First-principles data

Calculations on YAuZn₂Ge (space group I4mm) with DFT-r2SCAN (remark: without LO-TO splitting) yield a highest Γ-point phonon frequency of 225 cm-1.

Calculations on Al₅NPAs₃ (space group Imm2) with MACE-MPA-0 (machine-learned potential) (remark: without LO-TO splitting) yield a highest Γ-point phonon frequency of 442 cm-1.

Calculations on LiTiNO (space group Pmmn) with PET-OMAD-S (machine-learned potential) (remark: without LO-TO splitting) yield a highest Γ-point phonon frequency of 660 cm-1.

Calculations on Fe2Pd8Ru (space group C2/m) with MACE-MPA-0 (machine-learned potential) (remark: without LO-TO splitting) yield a highest Γ-point phonon frequency of 196 cm-1.

With DFT-PBEsol, we obtain for MgCo₂In (space group P4/mmm) (remark: without LO-TO splitting) a highest Γ-point phonon frequency of 324 cm-1.

Calculations on Li₂ZnSiSe₂Te₂ (space group C2) with DFT-PBEsol (remark: without LO-TO splitting) yield a highest Γ-point phonon frequency of 421 cm-1.

With DFT (LDA), we obtain for NbMo (space group Pm-3m) (remark: without LO-TO splitting) a highest Γ-point phonon frequency of 259 cm-1.

Calculations on Zr4MoN5 (space group R-3m) with PET-OMat-S (machine-learned potential) (remark: without LO-TO splitting) yield a highest Γ-point phonon frequency of 524 cm-1.